Simulation summary

crystal  symmetry  functional  cell volume per atom [Å^3/atom]
In4Bi3Sb  I4mm  PBEsol  28.8
ZnPSe3  R-3  PBEsol+D3(BJ)  21.4
tetragonal AgGaSn2  P4/mmm  r2SCAN  22.3
ScCu5  F-43m  r2SCAN  13.2